First-principles data

LaIrAuGa2 [P4/nmm, No. 129] by DFT-r2SCAN => width of hyperbolic range 0.00 eV, mean interband ε2 from 800 to 2500 nm 41